Relaxed structures from a DFT study of a free-standing 0.79 nm thick (10-10) film of NbSi2 (P6222); 11 atomic layers, both faces Si-terminated and cut 0.66 Å above the next Si layer

They can include metastable forms, forms that only their symmetry keeps from distorting, and reference structures, such as a clean host or a free molecule. Many lattices were held, and may come from another functional.

A film (5 Nb and 12 Si atoms), relaxed in PBEsol:
17
Lattice="4.8062 0 0 0 6.5891 0 0 0 22" pbc="T T F"
Si 3.716 3.078 7.83
Si 1.09 5.708 7.83
Si 2.403 1.098 8.273
Nb 1.229 3.325 8.936
Nb 3.578 5.461 8.936
Si 0 1.098 9.653
Si 3.662 3.287 10.388
Si 1.145 5.499 10.388
Nb 2.403 1.098 11
Si 1.145 3.287 11.612
Si 3.662 5.499 11.612
Si 0 1.098 12.347
Nb 3.578 3.325 13.064
Nb 1.229 5.461 13.064
Si 2.403 1.098 13.727
Si 1.09 3.078 14.17
Si 3.716 5.708 14.17

A film (5 Nb and 12 Si atoms), relaxed in r2SCAN:
17
Lattice="4.8062 0 0 0 6.5891 0 0 0 22" pbc="T T F"
Si 3.719 3.051 7.813
Si 1.087 5.735 7.813
Si 2.403 1.098 8.245
Nb 1.23 3.329 8.924
Nb 3.577 5.457 8.924
Si 0 1.098 9.653
Si 3.668 3.286 10.382
Si 1.138 5.5 10.382
Nb 2.403 1.098 11
Si 1.138 3.286 11.618
Si 3.668 5.5 11.618
Si 0 1.098 12.347
Nb 3.577 3.329 13.076
Nb 1.23 5.457 13.076
Si 2.403 1.098 13.755
Si 1.087 3.051 14.187
Si 3.719 5.735 14.187
